Calculations on AgSbF6 [Fm-3m] with r2SCAN (remark: doubtful) yield a mean Ag-site bond distance (CN = 6) of 2.404 Å.